Calculated properties

formula  symmetry  system  method  remark  result
2H-copper aluminum oxide  P63/mmc  indium substitutional on aluminum (In(Al)), 1 in 18  DFT (LDA)  doubtful: it includes the strain energy of another functional's geometry  substitution energy 5.4 eV
TaW2S4Se2  -  vanadium substitutional on tantalum in a sheet, 1 in 5  TM  -  density of states within about 0.4 eV of the Fermi level 0.333 states/eV per atom; spin polarisation near the Fermi level -2.30 %; largest spin moment on one atom 0.636 μB
Cs2IrCl4Br2  I4/mmm  -  DFT (LDA)  -  net magnetic moment 0.1 μB/atom
TiTe  P4/nmm  sheet, 1 layer  HSE06+D3(BJ)  doubtful  work function 3.8 eV
Os2AlInO8  P-1  -  DFT-PBEsol  -  density of states within about 0.4 eV of the Fermi level 0.528 states/eV per atom; spin polarisation near the Fermi level -5.67 %; largest spin moment on one atom 0.728 μB
stannite Cu2ZnSiTe4  I-42m  Ga substituting for Cu, 1 in 8  DFT-HSE06  doubtful: it includes the strain energy of another functional's geometry  substitution energy 2.1 eV
Mg8NiPd5Cu2  P2/m  -  DFT-r2SCAN  -  volume 15 Å³/atom
Ca4MgGa3  P4/mmm  germanium substitutional on gallium (Ge(Ga)) (site 1 of 3), 1 in 12  DFT (LDA)  doubtful: it includes the strain energy of another functional's geometry  substitution energy -0.3 eV